[r2SCAN+rVV10] α-NaVO3 (C2/c): formation enthalpy = -2.52 eV/atom [measured: formation enthalpy -1145 kJ/mol (monoclinic, 298 K)]
[r2SCAN+D4] As2Te2S (R-3m): formation enthalpy = -0.03 eV/atom
[r2SCANh] Ba3TeO6 (R-3): formation enthalpy = -2.48 eV/atom
[HSE] tetragonal MgBeSi₂Sb₄ (No. 82): formation enthalpy = -0.01 eV/atom
[r2SCAN+rVV10] tetragonal CuGa₅Se₄S₄ (No. 111): formation enthalpy = -0.71 eV/atom
[r2SCANh] Sc4As2O9 (P1): formation enthalpy = -2.85 eV/atom
[r²SCAN] tetragonal Na₂ZnSnS₄ (No. 82): formation enthalpy = -1.00 eV/atom
[r2SCAN+rVV10] tetragonal CdGa₂SnAs₄ (No. 121): formation enthalpy = -0.29 eV/atom
[r²SCAN] monoclinic YTa₃O₉ (No. 11): formation enthalpy = -3.31 eV/atom
[r²SCAN] monoclinic La₂CuAu₂ (No. 12): formation enthalpy = -0.69 eV/atom
[r²SCAN] trigonal BiPt₂Te₃ (No. 164): formation enthalpy = -0.40 eV/atom
[r2SCAN+rVV10] monoclinic Cs₂BeO₂ (No. 14): formation enthalpy = -2.02 eV/atom
[r²SCAN] tetragonal ScHf₂Sb (No. 131): formation enthalpy = -0.35 eV/atom
[r²SCAN] tetragonal BaPd₄Sn₂ (No. 140): formation enthalpy = -0.66 eV/atom
[r²SCAN] LaNi2Al3 (Cmcm): formation enthalpy = -0.66 eV/atom
[r²SCAN] tetragonal Li₄CaGa₂ (No. 136): formation enthalpy = -0.22 eV/atom
[r2SCAN+rVV10] trigonal Y₃C₂ (No. 164): formation enthalpy = -0.43 eV/atom
[r²SCAN] monoclinic Er₃Co₂Ge₄ (No. 12): formation enthalpy = -0.73 eV/atom
[r²SCAN] rhombohedral Co₄ZnSi₃ (No. 146): formation enthalpy = -0.34 eV/atom
[r2SCAN+rVV10] tetragonal AgCu₂SbTe₄ (No. 121): formation enthalpy = -0.05 eV/atom
[r²SCAN] cubic NiAs₂: formation enthalpy = -0.26 eV/atom
[r2SCAN+U] monoclinic NaNdFeWO₆ (No. 4): formation enthalpy = -2.55 eV/atom
[r2SCAN+rVV10] trigonal In₂Sb₂Te₅ (No. 164): formation enthalpy = -0.21 eV/atom
[r2SCAN+rVV10] monoclinic Ho₃GaTe₂ (No. 12): formation enthalpy = -1.31 eV/atom